Ge₇Si₃ in Cm, Al at the Si position (site 2 of 3), site fraction 1/9 by PBEsol (remark: doubtful: it includes the strain energy of another functional's geometry) => substitutional energy 0.34 eV
In2Ga2SSe3 in P3m1, P substituting for S, 1 in 4 by MACE-MPA-0+D3(BJ) (machine-learned potential) => substitutional energy 1.19 eV
Sb2S3 in R-3m, As substituting for S (6-fold site), under -0.5% of biaxial strain in the (0001) plane, 1 in 21 by PBE+D3 => substitutional energy 1.21 eV
LiSbTe2 in P-421m, Se substituting for Te, 1 in 16 by PET-OMat-S (machine-learned potential) => substitutional energy -0.33 eV
Zr₂CSe in R-3m, Hf at the Zr position, site fraction 1/14 by AM05 (remark: doubtful: it includes the strain energy of another functional's geometry) => substitutional energy 0.10 eV
C15 ZrV2 in Fd-3m, Hf substituting for Zr, 1 in 8 by vdW-DF-C09 (remark: doubtful: it includes the strain energy of another functional's geometry) => substitutional energy -0.02 eV
Al₃GaO₆ in R3, Cd at the Ga position, site fraction 1/4 by PET-OMat-S (machine-learned potential) => substitutional energy 3.83 eV
hexagonal tantalum diboride, W at the Ta position, site fraction 1/8 by LDA (remark: doubtful: it includes the strain energy of another functional's geometry) => substitutional energy 1.79 eV
GaAlAs₂ in P3m1, Mg at the Al position (site 2 of 2), site fraction 1/8 by PBEsol => substitutional energy 0.73 eV
Hf3ZrS8 in P-3m1, Ta substituting for Hf (site 1 of 2), 1 in 9 by PBE (remark: doubtful: it includes the strain energy of another functional's geometry) => substitutional energy 2.17 eV
Ba₂ZrTiO₆ in Fm-3m, Cl at the O position, site fraction 1/24 by PBEsol => substitutional energy 3.80 eV
RuIrO4 in P-421m, Al substituting for Ru, 1 in 4 by TPSS (remark: doubtful: it includes the strain energy of another functional's geometry) => substitutional energy -4.80 eV
In₄TeSe₂S in P3m1, Pb at the In position (site 1 of 4), site fraction 1/16 by PBE+D3(BJ) => substitutional energy 1.13 eV
Th5Bi3 in P63/mcm, Sr substituting for Th (8-fold site), 1 in 20 by MACE-MPA-0 (machine-learned potential) => substitutional energy 0.47 eV
In₂GaAl₂N₅ in R3m, Pb at the In position (site 2 of 2), site fraction 1/6 by MACE-MPA-0 (machine-learned potential) => substitutional energy 1.60 eV
Janus PtSSe in P3m1, Cl substituting for S, 1 in 9 by PET-OMAD-S (machine-learned potential) (remark: doubtful: it includes the strain energy of another functional's geometry) => substitutional energy 0.40 eV
HfIr₃ in Pm-3m, Y at the Hf position, site fraction 1/8 by PET-OMat-S (machine-learned potential) => substitutional energy 1.63 eV
TiNbAlC in P-3m1, W at the Ti position, site fraction 1/8 by LAK (remark: doubtful: it includes the strain energy of another functional's geometry) => substitutional energy 0.88 eV
GeSi₉C₂ in Cm, In at the Si position (site 4 of 9), site fraction 1/18 by PBEsol (remark: doubtful: it relaxed to a cell whose proportions differ from the given one's by over 8%) => substitutional energy 1.42 eV
HfWN2 in P-6m2, Cl substituting for N, 1 in 18 by vdW-DF2 (remark: doubtful: it includes the strain energy of another functional's geometry) => substitutional energy 4.72 eV
WSSe in P-3m1, As at the S position, site fraction 1/8 by PBE (remark: doubtful: it includes the strain energy of another functional's geometry) => substitutional energy 1.94 eV
In₅PAs₄ in Cm, Te at the As position (site 1 of 4), site fraction 1/12 by r²SCAN (remark: doubtful: it includes the strain energy of another functional's geometry) => substitutional energy 0.51 eV
ZrTiC₂ in R-3m, Na at the Zr position, site fraction 1/7 by PET-MAD-S 1.6 (machine-learned potential) => substitutional energy 6.59 eV
wurtzite aluminium nitride, Ge at the Al position, doped at 1 in 18, biaxially strained by -1.5% in the (0001) plane by MACE-MPA-0 (machine-learned potential) => substitutional energy 3.22 eV
orthorhombic KCNS, O at the N position, site fraction 1/8 by WC (remark: doubtful: it includes the strain energy of another functional's geometry) => substitutional energy -0.65 eV
ilmenite-type lithium metaarsenate, Bi at the As position, site fraction 1/8 by MACE-MPA-0 (machine-learned potential) => substitutional energy 2.22 eV
PbSnSTe in R3m, As at the Te position, site fraction 1/7 by SevenNet-l3i5 (machine-learned potential) => substitutional energy 0.54 eV
RuGe in Pm-3m, Pt at the Ru position, site fraction 1/16 by optB88-vdW (remark: doubtful: it includes the strain energy of another functional's geometry) => substitutional energy 0.12 eV
HfNb₂CN₂ in P-3m1, Si at the C position, site fraction 1/4 by PBE (remark: doubtful: it includes the strain energy of another functional's geometry) => substitutional energy 2.90 eV
Sn₂GeSi in R3m, Ga at the Sn position (next to 1 Si and 3 Sn), site fraction 1/14 by PW91 (remark: doubtful: it includes the strain energy of another functional's geometry) => substitutional energy -0.37 eV
SnMgTiTe₄, Au at the Sn position in a sheet, site fraction 1/4 by MACE-MPA-0 (machine-learned potential) => substitutional energy 0.57 eV
WSiGe in Pmmn, Re substituting for W (next to 6 Ge and 4 Si), 1 in 8 by PET-OMat-S (machine-learned potential) => substitutional energy 0.07 eV